According to mBEEF, YAgO₂ (R3̄m) (remark: doubtful) has a hole mass (harmonic mean over directions) of 1.296 m_e.